Simulation summary

non-crystalline Ga-Zn oxide of metal composition Ga:Zn = 1:5, Zn atom (bonded to 4 O; 3.29 Å from the defect) at interstitial H (charge -1; as a hydroxyl; nearest metals Zn at 2.5 Å, Zn at 2.6 Å, Zn at 2.7 Å, Zn at 2.8 Å and Zn at 2.9 Å) by r²SCAN (remark: such values missed their lab check; a learned potential made the glass; metals trap two of the electrons, and in HSE06 such forms are almost never as stable as charge +1; includes a lasting rearrangement of the glass) → quadrupole coupling C_Q of ⁶⁷Zn -15.5 MHz, field-gradient asymmetry η 0.46
amorphous In-Zn oxide (In:Zn = 1:2), Zn atom (with a share of the trapped electrons; neighbours O at 1.89, 2.05 and 2.07 Å; nearest metal In at 2.46 Å; 3.06 Å from the defect) at an O vacancy holding one H (charge -1; as H on metal; the missing O was bonded to 3 Zn; nearest metals Zn at 1.7 Å, Zn at 1.7 Å, Zn at 2.8 Å, Zn at 3.1 Å and In at 3.1 Å) by HSE06 on r2SCAN geometries (remark: such values missed their lab check; a learned potential made the glass; it may ionize in a larger cell; metals trap two of the electrons, and in HSE06 such forms are almost never as stable as charge +1; includes a lasting rearrangement of the glass) → quadrupole coupling C_Q of ⁶⁷Zn -26.3 MHz, field-gradient asymmetry η 0.59
amorphous oxide with a metal composition of In:Ga:Zn = 1:1:2, Zn atom (neighbours O at 1.93, 1.94 and 2.18 Å; H at 1.61 Å; nearest metal Ga at 2.93 Å; 1.61 Å from the defect) at two interstitial H from a split H2 (charge 0; as one H on metal and a hydroxyl; the metals nearest to either H are Zn at 1.6 Å, Zn at 2.5 Å, In at 2.6 Å, In at 2.6 Å and In at 2.8 Å) by LAK on r2SCAN geometries (remark: such values missed their lab check; a learned potential made the glass) → quadrupole coupling C_Q of ⁶⁷Zn 29.4 MHz, field-gradient asymmetry η 0.24
amorphous oxide with a metal composition of In:Ga:Zn = 1:3:6, Zn atom (bonded to 3 O; to 4 O without the defect; 2.32 Å from the defect) at interstitial H (charge -1; as a hydroxyl; nearest metals Zn at 2.3 Å, Zn at 2.3 Å, Zn at 2.6 Å, Zn at 2.7 Å and In at 2.8 Å) by LAK on r2SCAN geometries (remark: such values missed their lab check; a learned potential made the glass; metals trap two of the electrons, and in HSE06 such forms are almost never as stable as charge +1) → quadrupole coupling C_Q of ⁶⁷Zn -14.4 MHz